First-principles data

Pca2_1 Hf0.5Zr0.5O2 (011) slab in vacuum (8 cation layers), c as the polar axis, Hf and Zr alternating plane by plane, 37 Å² slab cell with 2 × (F replacing O on its negative face plus F⁻ added on its positive face); HSE06 on r2SCAN+rVV10 geometries (remark: not checked against measurements; it may have no barrier to the lower form; only metastable; the k-mesh can miss a band edge); EA (bulk band edge, positive polar face): 1.14 eV; depth of the bulk conduction band minimum below the vacuum level of the negative polar face: 0.88 eV
Pca2_1 ZrO2 (011) slab in vacuum (12 cation layers), bulk P ∥ c, clean slab; r2SCAN+rVV10 (remark: not checked against measurements; it may have no barrier to the lower form; only metastable; the k-mesh can miss a band edge); EA (bulk band edge, positive polar face): 0.93 eV; depth of the bulk conduction band minimum below the vacuum level of the negative polar face: 3.25 eV
c-CeO2(111) (fluorite, Fm-3m, free-standing slab, 5 cation layers), after in-plane lattice relaxation, areas referred to the as-cut slab, bare surfaces; r2SCAN+rVV10 (remark: not checked against measurements; the k-mesh can miss a band edge); mean electron affinity χ of the two faces, referenced to the bulk conduction band minimum: 4.56 eV
Pca2_1 HfO2 (010) slab in vacuum (6 cation layers), polar axis along c, 1 NH3 adsorbed on each surface per 26 Å² cell; HSE06 on r2SCAN+rVV10 geometries (remark: not checked against measurements; sensitive to the arrangement of H; the k-mesh can miss a band edge); mean electron affinity χ of the two faces, referenced to the bulk conduction band minimum: 0.26 eV
free-standing α-PbO2-type (Pbcn) GeO2(001) slab with 6 cation layers, 4.3 × 5.3 × 4.8 Å cell setting, 2×1 lateral supercell, uptake of 5 H2O per 46 Å² of each surface; one-shot HSE06 on r2SCAN+rVV10 orbitals and geometries (remark: not checked against measurements; some molecules are loosely bound and turn easily; sensitive to the arrangement of H; the k-mesh can miss a band edge); mean electron affinity χ of the two faces, referenced to the bulk conduction band minimum: 4.23 eV